SrCuAsF (No. 129), (101) face, 11.0 Å film by GGA-PBEsol => WF 2.92 eV
rhombohedral Ni3C, Be replacing Ni, 1 in 24 by HSE => average DOS within approximately ±0.4 eV of the Fermi level 0.329 states/eV per atom
SrAgAl6 (P4/mmm) by HSE => average DOS within approximately ±0.4 eV of the Fermi level 0.247 states/eV per atom
orthorhombic NiGe (No. 62), (110) face, 7.2 Å film by GGA-PBEsol => WF 4.53 eV
PrAlH6 (No. 166), (11-20) face, 15.7 Å film by GGA-PBEsol => WF 4.17 eV
double perovskite Cs2NaFeCl6, neutral interstitial Cs, 30-atom cell, from the pure elements by GGA-PBEsol => energy of formation -0.64 eV
MgH4O2Br2 (No. 12) by DSH => calculated width of the largest electronic gap close to EF 7.721 eV, calculated HOMO-LUMO gap 7.721 eV
Gd2Ni8SiGe (Immm) by HSE => atomic volume 13.8 A^3/atom
Nb2TiMoC4 (I-4m2), (100) surface, 4.4 Å film by HISS => calculated bandgap 0.00 eV
BaPtAuAs2 (No. 129) by r²SCAN => average DOS within approximately ±0.4 eV of the Fermi level 0.306 states/eV per atom
La2Sn2O7 (No. 227), Si replacing Sn, 1 in 8 by evGW@r2SCAN => calculated width of the largest electronic gap close to EF 5.291 eV, calculated HOMO-LUMO gap 5.291 eV [measured: undoped La2Sn2O7 (pyrochlore, Fd-3m): band gap 4.3 eV]
GaBP2 (No. 156), Zn replacing B (site 2 of 2), 1 in 8 by HSE (remark: doubtful: it includes the strain energy of another functional's geometry) => ΔE_sub 0.44 eV